At the DFT-HSE06 level, IrAlO$_{4}$ (space group Pmmm) (Pmmm order with 0% unlike pairs) shows a density of states within about 0.4 eV of the Fermi energy of 0.181 states/eV per atom, a degree of spin polarisation around E$_{F}$ of 31.74 % and a largest on-site spin moment of 0.619 Bohr magnetons.
According to HSEsol, RhPt8 (space group I4/mmm) has a calculated energy band gap of 0.00 eV.
At the DFT-HSE06 level, SrCaFeN$_{2}$ (space group C2/m) (-1.5% uniaxial strain along [100]) shows a magnetization M of 0.00 μ_B/atom.
At the vdW-DF-C09 level, Sc$_{4}$CSeS$_{2}$ (space group Cccm) shows a density of states within about 0.4 eV of the Fermi energy of 0.371 states/eV per atom.
At the DFT-PBEsol level, RuCo$_{2}$Ni$_{2}$Al$_{5}$ (space group R3m) shows a calculated energy band gap of 0.00 eV.
According to DFT-r2SCAN, 4H-germanium carbide (-4.5% uniaxial strain along [0001], other dimensions held) has an average nearest-neighbor distance ⟨d$_{NN}$⟩ of 1.923 Å, a shortest C nearest-neighbour distance of 1.917 Å and a longest C–X distance (X = first-shell neighbor) of 1.958 Å.
At the r²SCAN+D3(BJ) level, C$_{6}$H$_{11}$NO$_{2}$ (space group Pna2$_{1}$) (at 2 GPa) shows a calculated direct gap E$_{g}$,dir of 5.228 eV.
According to DFT (LDA), V$_{2}$WC$_{2}$ (space group Cmc2$_{1}$) has a density of states within about 0.2 eV of the Fermi energy of 0.553 states/eV per atom.
According to HSEsol, AgNi3Cu2 (space group P-3m1) (on the lattice of CoNi3Cu2) has a magnetization M of 0.41 μ_B/atom.
According to PET-OMAD-S (machine-learned potential), In$_{2}$AlSbAs$_{2}$ (space group P-3m1) (remark: without LO-TO splitting) has a highest-frequency Γ mode without LO–TO splitting of 218 cm⁻¹.
According to DFT-HSE06, MgZn$_{2}$Te$_{3}$ (space group Cm) has a calculated energy band gap of 2.26 eV.
According to DFT-PBEsol, Hf$_{2}$FeIr$_{2}$NiAl$_{2}$ (space group P-4m2) has a bulk elastic modulus of 209 GPa.
According to DFT-r2SCAN, SiGeC$_{2}$ (space group P3m1) (at 4 GPa) has a volume of 10.9 Å3/atom.
According to PET-OMat-S (machine-learned potential), Ca$_{2}$VInAl$_{2}$S$_{8}$ (space group P-42m) (remark: without LO-TO splitting) has a highest-frequency Γ mode without LO–TO splitting of 463 cm⁻¹.
At the SCAN+rVV10 level, Ti$_{2}$Mn$_{2}$Ir$_{2}$AlGe (space group P-4m2) shows a density of states within about 0.2 eV of the Fermi energy of 0.502 states/eV per atom, a degree of spin polarisation around E$_{F}$ of -83.01 % and a largest on-site spin moment of 0.551 Bohr magnetons.
At the MACE-MPA-0 (machine-learned potential) level, MnFeCo$_{3}$Ni$_{3}$ (space group Cccm) (+2% biaxial strain in the (001) plane, other dimensions held) shows a strain energy E$_{s}$ of 10.54 meV atom⁻¹ and a mean in-plane stress σ$_{∥}$ (positive = tensile) of 7.139 GPa.